A Cu_Fe center in FeAu7 [I4/mmm] (1/4 substitution) was studied in WC, where its density of states within about 0.4 eV of the Fermi energy equals 0.574 states/eV per atom, its near-EF spin polarization equals -19.80 %, its total spin moment per cell equals 3.156 μ_B and its largest on-site spin moment equals 3.229 μ_B.